Relaxed structures from a DFT study of a Si dangling bond (backed by three Si, a centre of the Pb family) near the interface of SiO2 on Si(001) (model 3)

They can include metastable forms and reference structures, such as a clean host or a free molecule. Learned potentials proposed many of the starting structures, and made any amorphous part.

A reaction's end (H8O70Si133), relaxed in HSE06:
211
Lattice="10.8886 0 0 0 10.8886 0 0.5359 0.1607 30.0152" pbc="T T T"
O 2.823 8.19 0.173
O 8.319 2.713 0.269
Si 4.42 4.119 0.642
Si 1.67 7.099 0.622
Si 3.94 9.312 0.645
Si 1.301 1.282 0.729
Si 7.253 1.568 0.789
Si 9.438 3.777 0.848
Si 7.468 7.383 0.79
Si 9.157 9.109 0.758
Si 2.835 5.415 1.859
Si 2.833 0.027 1.987
Si 8.331 5.521 1.986
Si 0.099 8.207 1.98
Si 5.586 8.21 1.956
Si 5.679 2.775 2.069
Si 8.304 10.848 2.107
Si 0.05 2.612 2.181
Si 4.228 1.388 3.336
Si 1.495 4.087 3.321
Si 4.228 6.766 3.272
Si 6.986 4.168 3.409
Si 9.72 6.794 3.387
Si 1.458 9.566 3.359
Si 6.845 9.569 3.416
Si 9.633 1.269 3.526
Si 2.854 8.152 4.639
Si 2.855 2.74 4.695
Si 0.168 5.432 4.736
Si 5.559 5.471 4.728
Si 8.28 8.169 4.692
Si 5.532 0.044 4.768
Si 8.292 2.739 4.76
Si 0.144 10.847 4.82
Si 1.499 1.38 6.089
Si 6.914 1.396 6.108
Si 4.206 4.098 6.075
Si 9.68 4.078 6.093
Si 1.52 6.815 6.064
Si 6.928 6.827 6.082
Si 4.172 9.519 6.059
Si 9.627 9.498 6.109
Si 5.558 2.75 7.447
Si 8.293 5.441 7.418
Si 2.858 5.459 7.443
Si 11.015 8.144 7.426
Si 5.553 8.187 7.431
Si 2.832 10.884 7.43
Si 8.28 10.901 7.446
Si 11.019 2.717 7.459
Si 4.193 1.37 8.766
Si 9.64 1.364 8.821
Si 1.496 4.084 8.794
Si 6.935 4.098 8.8
Si 4.21 6.824 8.814
Si 9.661 6.784 8.777
Si 1.46 9.528 8.787
Si 6.902 9.553 8.797
Si 2.858 2.719 10.139
Si 11.014 5.427 10.139
Si 8.277 8.15 10.095
Si 5.534 10.933 10.14
Si 8.271 2.732 10.179
Si 5.584 5.456 10.159
Si 2.826 8.192 10.158
Si 11 10.875 10.163
Si 1.507 1.351 11.492
Si 6.855 1.4 11.533
Si 4.224 4.077 11.501
Si 9.659 4.092 11.521
Si 1.481 6.785 11.495
Si 6.95 6.822 11.509
Si 9.6 9.493 11.471
Si 4.175 9.592 11.505
Si 11.043 2.705 12.82
Si 2.892 5.449 12.84
Si 10.938 8.098 12.812
Si 5.568 8.228 12.79
Si 8.182 10.83 12.786
Si 8.303 5.457 12.89
Si 2.835 10.927 12.93
Si 5.526 2.772 12.966
Si 9.589 1.297 14.014
Si 4.278 6.864 14.15
Si 1.426 9.433 14.111
Si 1.529 4.078 14.171
Si 6.938 4.164 14.298
Si 9.63 6.803 14.303
Si 6.84 9.54 14.253
Si 4.165 1.415 14.379
Si 8.332 2.649 15.44
Si 10.865 10.748 15.357
Si 11.067 5.392 15.545
Si 2.814 8.124 15.456
Si 5.758 5.766 15.626
Si 8.218 8.192 15.622
Si 2.998 3.021 15.706
Si 5.526 10.907 15.699
O 1.001 0.906 16.095
Si 10.006 3.669 16.702
Si 4.214 4.643 16.846
Si 1.77 6.547 16.843
Si 7.251 1.159 16.892
Si 3.949 9.573 16.86
Si 9.376 9.751 16.864
Si 0.708 2.054 17.194
O 2.205 2.711 17.181
Si 6.883 7.144 17.26
O 2.998 5.612 17.394
O 8.33 10.908 17.387
H 2.872 10.365 17.498
H 3.382 1.885 18.146
O 5.033 4.064 18.126
H 9.569 4.065 18.051
O 1.046 7.211 18.139
O 6.877 2.078 18.175
O 9.973 8.995 18.191
O 4.169 1.401 18.428
Si 5.328 8.537 18.402
O 11.167 1.29 18.551
Si 6.294 3.401 18.88
O 9.542 6.447 18.927
Si 10.603 7.68 18.908
O 7.511 4.487 18.979
H 3.877 0.828 19.138
Si 7.968 6.04 19.146
O 5.902 9.818 19.282
O 4.749 7.497 19.542
Si 10.913 1.232 20.139
O 5.829 3.042 20.37
O 11.054 8.123 20.395
O 9.335 1.152 20.526
O 0.672 2.569 20.732
O 7.752 6.369 20.739
O 0.717 10.755 20.692
Si 5.667 10.329 20.808
O 4.672 0.702 20.973
O 3.258 2.887 21.065
Si 4.572 7.598 21.152
Si 4.734 2.299 21.279
O 1.606 4.914 21.444
Si 10.971 9.417 21.357
O 7.08 10.804 21.384
O 3.046 7.212 21.502
Si 8.624 0.213 21.648
Si 1.793 3.299 21.622
O 4.968 9.106 21.608
O 9.405 9.69 21.66
O 5.524 6.587 21.963
Si 7.045 6.099 22.177
Si 2.334 6.036 22.35
O 7.053 4.542 22.64
O 0.843 9.135 22.744
O 5.248 2.546 22.793
O 8.753 0.931 23.078
O 1.534 2.789 23.127
O 3.475 5.222 23.151
O 1.34 6.673 23.443
O 7.712 6.965 23.374
Si 6.253 3.512 23.612
H 1.995 3.201 23.862
Si 0.68 8.061 23.938
O 10.027 7.772 24.229
Si 8.11 1.203 24.524
O 7.245 2.566 24.46
O 5.388 4.383 24.668
Si 3.953 5.11 24.676
Si 8.601 7.232 24.699
O 7.193 10.814 24.957
O 4.068 6.57 25.338
O 1.365 8.626 25.267
O 2.795 4.192 25.354
O 9.345 1.433 25.537
O 8.766 5.837 25.52
O 7.973 8.377 25.667
O 5.456 8.822 25.749
Si 6.896 9.556 25.943
H 2.831 10.599 25.854
O 0.78 2.691 26.177
Si 4.55 7.656 26.436
Si 2.145 9.437 26.426
Si 2.056 3.562 26.642
Si 10.176 2.239 26.653
O 9.375 3.617 26.98
Si 8.989 5.196 26.99
O 3.246 8.397 27.047
O 3.129 2.61 27.375
O 5.31 4.137 27.434
O 6.936 10.172 27.448
O 5.391 6.82 27.55
O 1.091 9.956 27.542
O 1.637 4.776 27.61
O 10.196 6.025 27.711
O 5.383 1.436 27.763
O 7.611 5.37 27.81
O 10.367 1.194 27.883
Si 4.585 2.811 28.037
Si 6.033 5.437 28.105
Si 6.161 0.222 28.514
Si 0.586 5.522 28.577
Si 11.039 10.77 28.575
O 9.938 9.752 29.201
O 1.387 6.714 29.313
O 5.109 10.186 29.327
H 7.72 7.295 29.375
O 7.216 0.923 29.506
O 4.432 3.115 29.618
O 10.91 4.45 29.634
O 5.789 5.347 29.711
H 2.39 2.395 29.781
O 0.992 0.345 29.868

A reaction's end (H8O70Si133), relaxed in HSE06:
211
Lattice="10.8886 0 0 0 10.8886 0 0.5359 0.1607 30.0152" pbc="T T T"
O 2.825 8.185 0.176
O 8.321 2.707 0.27
Si 4.412 4.113 0.639
Si 1.672 7.093 0.623
Si 3.943 9.307 0.645
Si 1.297 1.274 0.726
Si 7.253 1.56 0.784
Si 7.468 7.377 0.796
Si 9.157 9.101 0.762
Si 9.438 3.77 0.853
Si 2.836 5.411 1.864
Si 2.833 0.022 1.985
Si 8.332 5.515 1.991
Si 0.102 8.201 1.982
Si 5.588 8.206 1.96
Si 5.679 2.768 2.063
Si 8.306 10.843 2.107
Si 0.052 2.608 2.183
Si 4.23 1.384 3.334
Si 1.496 4.083 3.325
Si 4.23 6.763 3.277
Si 6.984 4.161 3.409
Si 9.723 6.789 3.389
Si 1.461 9.562 3.361
Si 6.848 9.566 3.418
Si 9.634 1.265 3.528
Si 2.858 8.151 4.645
Si 2.86 2.737 4.696
Si 0.172 5.431 4.74
Si 5.563 5.468 4.731
Si 8.285 8.168 4.694
Si 5.537 0.043 4.768
Si 8.296 2.737 4.763
Si 0.148 10.845 4.822
Si 1.505 1.378 6.091
Si 6.917 1.394 6.111
Si 4.21 4.096 6.078
Si 9.685 4.078 6.097
Si 1.524 6.814 6.069
Si 6.934 6.826 6.083
Si 4.179 9.521 6.063
Si 9.632 9.496 6.113
Si 8.301 5.444 7.424
Si 2.864 5.459 7.447
Si 11.02 8.145 7.432
Si 5.562 8.188 7.433
Si 2.84 10.887 7.435
Si 8.286 10.901 7.448
Si 0.141 2.72 7.461
Si 5.563 2.75 7.452
Si 4.195 1.378 8.776
Si 9.651 1.366 8.82
Si 1.504 4.087 8.802
Si 6.943 4.098 8.801
Si 4.22 6.825 8.815
Si 9.666 6.788 8.787
Si 1.472 9.527 8.789
Si 6.91 9.554 8.802
Si 11.023 5.431 10.149
Si 8.286 8.157 10.108
Si 5.538 10.934 10.14
Si 2.87 2.734 10.16
Si 8.285 2.736 10.177
Si 5.594 5.459 10.16
Si 2.836 8.188 10.162
Si 11.018 10.883 10.159
Si 1.513 1.359 11.5
Si 6.865 1.404 11.523
Si 4.24 4.1 11.525
Si 9.668 4.094 11.528
Si 1.496 6.781 11.508
Si 6.955 6.819 11.515
Si 9.626 9.504 11.469
Si 4.181 9.593 11.507
Si 11.047 2.71 12.835
Si 10.961 8.107 12.815
Si 5.565 8.221 12.794
Si 8.203 10.844 12.769
Si 2.905 5.464 12.881
Si 8.313 5.461 12.898
Si 2.844 10.93 12.931
Si 5.559 2.783 12.966
Si 9.575 1.317 14.027
Si 1.431 9.45 14.126
Si 1.544 4.063 14.197
Si 4.267 6.911 14.204
Si 6.887 9.519 14.213
Si 6.959 4.171 14.322
Si 9.652 6.81 14.295
Si 4.201 1.414 14.356
Si 10.847 10.758 15.348
Si 8.379 2.691 15.497
Si 11.103 5.426 15.542
Si 2.825 8.218 15.538
Si 5.75 5.764 15.636
Si 8.24 8.188 15.614
Si 5.605 10.903 15.63
Si 3.026 2.982 15.718
O 0.97 0.939 16.059
Si 10.093 3.707 16.736
Si 4.195 4.631 16.843
Si 7.268 1.165 16.886
Si 1.781 6.582 16.867
Si 4.044 9.68 16.909
Si 9.379 9.756 16.866
Si 0.766 2.051 17.212
O 2.331 2.548 17.212
Si 6.903 7.125 17.238
O 2.989 5.607 17.395
O 8.338 10.915 17.397
H 3.052 0.774 17.514
O 3.141 10.74 17.778
O 4.985 3.996 18.114
H 9.665 4.093 18.09
O 6.729 2.004 18.176
O 1.036 7.186 18.18
O 9.97 8.983 18.183
Si 5.393 8.533 18.399
O 11.126 1.292 18.535
Si 6.279 3.396 18.861
O 7.518 4.449 18.893
O 9.528 6.438 18.933
Si 10.585 7.675 18.923
Si 7.96 6.009 19.121
O 5.992 9.813 19.258
O 4.847 7.483 19.55
H 2.648 9.574 19.621
H 2.56 8.851 19.773
Si 10.872 1.267 20.127
O 5.805 3.095 20.357
O 10.994 8.135 20.415
O 9.289 1.209 20.512
O 0.642 2.614 20.69
O 7.713 6.29 20.714
Si 5.642 10.392 20.735
O 0.642 10.794 20.713
O 4.639 0.765 20.78
O 3.233 2.936 21.03
Si 4.698 2.318 21.231
Si 4.604 7.646 21.15
O 1.589 4.956 21.425
Si 10.897 9.447 21.354
O 7.015 10.913 21.381
O 3.08 7.221 21.475
Si 8.573 0.261 21.626
Si 1.766 3.336 21.585
O 4.947 9.178 21.56
O 9.319 9.716 21.612
O 5.55 6.675 22.019
Si 7.04 6.087 22.179
Si 2.344 6.065 22.326
O 6.991 4.531 22.642
O 0.759 9.175 22.747
O 5.212 2.509 22.755
O 8.749 0.939 23.072
O 1.502 2.815 23.086
O 3.469 5.233 23.133
O 1.364 6.726 23.417
O 7.782 6.925 23.35
Si 6.202 3.477 23.596
H 1.951 3.227 23.829
Si 0.682 8.092 23.936
O 10.053 7.757 24.295
O 7.201 2.539 24.445
Si 8.092 1.193 24.514
O 5.332 4.327 24.664
Si 3.923 5.099 24.664
Si 8.615 7.208 24.707
O 7.191 10.791 24.944
O 1.403 8.679 25.237
O 2.744 4.202 25.331
O 4.066 6.55 25.339
O 9.318 1.438 25.537
O 8.76 5.814 25.531
O 7.952 8.35 25.656
O 5.443 8.811 25.744
Si 6.887 9.539 25.933
H 2.871 10.62 25.914
O 0.765 2.676 26.18
Si 4.544 7.642 26.433
Si 2.162 9.447 26.435
Si 2.041 3.556 26.631
Si 10.161 2.227 26.656
O 9.369 3.605 27
Si 8.986 5.185 27.004
O 3.24 8.379 27.049
O 3.134 2.612 27.348
O 5.318 4.131 27.433
O 6.929 10.163 27.437
O 5.392 6.813 27.548
O 1.091 9.944 27.546
O 1.632 4.761 27.614
O 10.196 6.017 27.718
O 5.378 1.43 27.766
O 7.613 5.367 27.828
O 10.354 1.173 27.878
Si 4.583 2.809 28.028
Si 6.032 5.433 28.108
Si 6.161 0.214 28.508
Si 0.587 5.514 28.581
Si 11.034 10.756 28.575
O 9.936 9.736 29.203
O 1.392 6.705 29.316
O 5.113 10.179 29.327
H 7.72 7.291 29.38
O 7.22 0.914 29.499
O 4.418 3.117 29.61
O 10.912 4.446 29.642
O 5.781 5.345 29.713
H 2.384 2.382 29.772
O 0.98 0.339 29.871
